DFT results

At the DFT-r2SCAN level, Ge substituted for Cu at the (211) twin boundary of θ-phase CuAl2 (Cu substitutional site, 0.7 Å off the boundary plane, 1 solute/0.74 nm²) (remark: not checked against measurements) shows a ΔE_seg from a substitutional site in bulk CuAl2 (negative = attractive) of -0.19 eV.